DFT results

At the rev-vdW-DF2//r2SCAN+rVV10 level, the reaction Mo(C6H6)2 → Mo(C6H6)* + C6H6 on amorphous MoO3 with 4.1 OH/nm² (model of the native oxide on Mo) (cell footprint 1.46 nm²) (remark: not checked against measurements; a structure isn't fully relaxed; one patch of a glass that a learned potential made; other bonds change too) shows a reaction energy (from the separated reactants to the separated products) of -1.13 eV.

At the optB88-vdW//r2SCAN+rVV10 level, the reaction RuCp2 → C10H9Ru* + H* (by C-H scission, with the H going to the surface's O; RuCp2 = bis(cyclopentadienyl)ruthenium) on W(110) surface covered by half a monolayer of oxygen on triply coordinated sites in a (2×1) pattern (cell footprint 1.13 nm²) (remark: r2SCAN+rVV10 missed its lab check on barriers) shows an activation barrier (from the adsorbed state) of 0.65 eV and a transition-state energy (relative to the separated reactants) of -0.11 eV.

According to rev-vdW-DF2//r2SCAN+rVV10, the reaction Ru(acac)(CO)2* + H2 → RuH(CO)2* + Hacac on amorphous SiO2 with 4.1 OH per nm², carrying the product of O-H* + Ru(acac)2(CO)2 → O-Ru(acac)(CO)2* + Hacac (1.45 nm² cell) (remark: not checked against measurements; one patch of a glass that a learned potential made; the precursor's own reaction is doubtful; the slab has a lower form) has an activation barrier (from the adsorbed state) of 0.82 eV, a transition-state energy (relative to the separated reactants) of 0.14 eV, a reaction energy (from the separated reactants to the adsorbed products) of -0.85 eV, a reaction energy (from the separated reactants to the separated products) of 0.63 eV, a reaction energy (from the separated reactants to the separated products, with the surface annealed) of 0.49 eV and a desorption energy of the gaseous product of 1.48 eV.

At the transition-state theory on optB88-vdW//r2SCAN+rVV10 level, WOCl4 adsorbed on a full inhibitor layer of (dimethylamino)trimethylsilane (bound by SiMe3(NMe2) + H* → SiC3H9* + C2H7N; 2.7 per nm²), less one molecule per cell, on non-crystalline Al2O3 with 7.2 surface OH groups per square nanometer (at a gas pressure of 10 Pa, in a 1.11 nm² simulation cell) (remark: not checked against measurements; one patch of a glass that a learned potential made; the adsorbed precursor has a lower state, perhaps behind a barrier; the slab has a lower form; with estimated vibrations) shows a log10 of the equilibrium fractional coverage by the intact molecule, ignoring reactions (400 °C) of -2.9.

According to transition-state theory on optB88-vdW//r2SCAN+rVV10, the reaction C8H11O3Si* + H* → C8H12O3Si at a full inhibitor layer of trimethoxy(phenyl)silane (bound by SiPh(OMe)3 + H* → SiC8H11O2* + CH4O; 2.5 per nm²) on amorphous HfO2 with 6.7 OH per nm² (1.19 nm² cell) (remark: r2SCAN+rVV10 missed its lab check on layers' densities and losses; one patch of a glass that a learned potential made; with estimated vibrations) has a Arrhenius activation energy of desorption of the gaseous product (250 °C) of 1.49 eV and a log10 of the rate constant of desorption of the gaseous product in s⁻¹ (250 °C) of 5.9.

At the r2SCAN+rVV10 level, the reaction Rh(acac)3 → C15H20O6Rh* + H* (by C-H scission; Rh(acac)3 = tris(acetylacetonato)rhodium) on bare ruthenium(0001) (cell footprint 1.57 nm²) (remark: this method missed its lab check on barriers) shows a transition-state energy (relative to the separated reactants) of -3.44 eV.

At the transition-state theory on optB88-vdW//r2SCAN+rVV10 level, the reaction Si-H* + HfCl4 → Si-Cl* + HfHCl3 on Si(110), with one H on each top Si atom (1.25 nm² cell, gas at 10 Pa) (remark: r2SCAN+rVV10 missed its lab check on sticking probabilities) shows a log10 of the net rate per site in s⁻¹, ignoring competing reactions (150 °C) of -11.6, a log10 of the net rate per site in s⁻¹, ignoring competing reactions (250 °C) of -9.5, a log10 of the net rate per site in s⁻¹, ignoring competing reactions (350 °C) of -8.0 and a log10 of the net rate per site in s⁻¹, ignoring competing reactions (450 °C) of -6.9.

According to transition-state theory on optB88-vdW//r2SCAN+rVV10, the reaction [C2H3O2]* + Ru(chd)(CO)3 → [C2H3O2]Ru(chd)(CO)2* + CO (Ru(chd)(CO)3 = tricarbonyl(1,3-cyclohexadiene)ruthenium) at a full inhibitor layer of acetic acid (bound by AcOH → C2H3O2* + ½ H2; 6.7 per nm²), less one molecule per cell, on bare copper(111) (at a gas pressure of 10 Pa, in a 1.48 nm² simulation cell) (remark: not checked against measurements; an unconfirmed saddle; with estimated vibrations) has a log10 of the net rate per site in s⁻¹, ignoring competing reactions (150 °C) of -16.5, a log10 of the net rate per site in s⁻¹, ignoring competing reactions (250 °C) of -13.7 and a log10 of the net rate per site in s⁻¹, ignoring competing reactions (350 °C) of -11.7.

According to rev-vdW-DF2//r2SCAN+rVV10, bis(1-dimethylamino-2-propoxo)copper adsorbed on clean (100)-oriented TiN surface (cell footprint 1.78 nm²) (remark: not checked against measurements; the adsorbed molecule has a nearly broken bond) has a molecular adsorption energy (negative if bound) of -4.01 eV.

At the optB88-vdW//r2SCAN+rVV10 level, the reaction MoO2Br2 → MoO2Br* + Br* at a full inhibitor layer of acetylacetone (enol) (bound by Hacac → C5H7O2* + ½ H2; 3.3 per nm²) on bare molybdenum(110) (cell footprint 1.54 nm²) (remark: not checked against measurements; from a constrained structure, not a true saddle; the inhibitors move aside, over an unknown barrier; the top may be a constrained point on the way into the layer) shows a transition-state energy (relative to the separated reactants) of 1.39 eV.

According to transition-state theory on optB88-vdW//r2SCAN+rVV10, bis(ethylcyclopentadienyl)ruthenium adsorbed on a full inhibitor layer of butanethiol (bound by BuSH → C4H9S* + H*; 2.5 per nm²) on clean (100)-oriented TiC surface (at a gas pressure of 10 Pa, in a 1.21 nm² simulation cell) (remark: not checked against measurements; with estimated vibrations) has a log10 of the equilibrium fractional coverage by the intact molecule, ignoring reactions (250 °C) of -2.8.

According to optB88-vdW//r2SCAN+rVV10, the reaction O-[C3H9Si]* + MoCl5 → O-MoCl4* + [C3H9Si]Cl at a full inhibitor layer of (dimethylamino)trimethylsilane (bound by SiMe3(NMe2) + H* → SiC3H9* + C2H7N; 2.3 per nm²), less one molecule per cell, on hydroxylated rutile SnO2(110), with 4.7 terminal OH and 4.7 bridging OH per nm² (1.29 nm² cell) (remark: not checked against measurements; sensitive to the slab's thickness) has a reaction energy (from the separated reactants to the adsorbed products) of -1.44 eV and a reaction energy (from the separated reactants to the separated products) of -0.56 eV.